Calculated properties

B at a vacancy trap on the Pt sublattice of PtAl$_{2}$ (space group Fm$\bar{3}$m) (B next to 8 Al) was studied in RPBE on rescaled r2SCAN geometries (remark: not checked against measurements; the lowest interstitial has a host atom off its site, which may take a high barrier to reach; in the undisturbed crystal it would dissolve less, bind to vacancies much more strongly and perhaps move faster), where its binding energy of interstitial B to the vacancy (positive if they attract, without zero-point energy) equals 2.40 eV and its binding energy of interstitial B to the vacancy (positive if they attract, with zero-point energy from r2SCAN) equals 2.40 eV. Within r2SCAN+rVV10 on rescaled r2SCAN geometries, B at a vacancy trap on the Mo sublattice of MoP (space group P$\bar{6}$m2) (B next to 3 P and 3 Mo) (remark: not checked against measurements) is found to have a binding energy of interstitial B to the vacancy (positive if they attract, without zero-point energy) of 0.82 eV and a binding energy of interstitial B to the vacancy (positive if they attract, with zero-point energy from r2SCAN) of 0.82 eV. Within PBEsol on rescaled r2SCAN geometries, B at a vacancy trap on the O sublattice of IrO$_{2}$ (space group P4$_{2}$/mnm) (B next to 3 O, host Ir displaced off the lattice sites) (remark: not checked against measurements) is found to have a binding energy of interstitial B to the vacancy (positive if they attract, without zero-point energy) of 0.95 eV and a binding energy of interstitial B to the vacancy (positive if they attract, with zero-point energy from r2SCAN) of 0.97 eV. B at a vacancy trap on the Si sublattice of Pd$_{2}$Si (space group P$\bar{6}$2m) (the lowest of the inequivalent Si sites, B next to 9 Pd) was studied in RPBE on rescaled r2SCAN geometries (remark: not checked against measurements; includes the vacancy's move to another kind of site), where its binding energy of interstitial B to the vacancy (positive if they attract, without zero-point energy) equals 1.33 eV and its binding energy of interstitial B to the vacancy (positive if they attract, with zero-point energy from r2SCAN) equals 1.36 eV. B trapped at a vacancy of Ta in TaSi2 (space group P6222) (B next to 4 Si) was studied in PBEsol on rescaled r2SCAN geometries (remark: not checked against measurements), where its binding energy of interstitial B to the vacancy (positive if they attract, without zero-point energy) equals 0.55 eV and its binding energy of interstitial B to the vacancy (positive if they attract, with zero-point energy from r2SCAN) equals 0.54 eV. B at a vacancy trap on the N sublattice of Nb$_{4}$N$_{3}$ (space group I4/mmm) (the lowest of the inequivalent N sites, B next to 6 Nb) was studied in r2SCAN+rVV10 on rescaled r2SCAN geometries (remark: not checked against measurements; includes the vacancy's move to another kind of site; a site further from the vacancy may bind it more), where its binding energy of interstitial B to the vacancy (positive if they attract, without zero-point energy) equals -0.01 eV and its binding energy of interstitial B to the vacancy (positive if they attract, with zero-point energy from r2SCAN) equals -0.01 eV.